SrHfO3 (space group P4/mbm, No. 127) by PBEsol → heat of formation -3.5 eV/atom [observed: SrHfO3 (monoclinic): formation enthalpy = -1827 kJ/mol]
HfGeO4 (space group I-4m2, No. 119) by PET-OMat-S (machine-learned potential) → compression modulus 174 GPa [observed: HfGeO4 (I41/a): bulk modulus = 242 GPa]
TiMoS4 (space group P-6m2, No. 187), uniaxial strain ∥ [1-100]: -0.5% by optB88-vdW → calculated band gap 0.0 eV
R8 Si, (0001) in-plane biaxial strain of +2% by SCC-DFTB (tight binding) → frequency of the lowest Γ-point optical mode (negative values denote imaginary frequencies) 140.4 cm^-1